| crystal | symmetry | system | theory | result |
|---|---|---|---|---|
| tetragonal Ba2SrPbO | P4/mmm | +1.2% isotropic strain within the (001) plane | PBEsol | volume 31.2 A^3/atom |
| Na2AlInSi4O12 | C2 | - | mBJ | hole effective mass (harmonic mean over directions) 3.362 mₑ |
| trigonal ordered Cd0.75Zn0.25Se | P3m1 | +1.5% uniaxial deformation along [11-20] | PBEsol | electron effective mass 0.06 mₑ |
| Li2TaNbO6 | C2/m | - | PBEsol | mass per unit volume 5.347 g cm⁻³; mean nearest-neighbour distance 1.976 angstrom; unit cell dimension a 5.040 angstrom; length of lattice vector b 9.596 angstrom; c lattice constant 10.09 angstrom; β (conventional cell) 102.4 deg |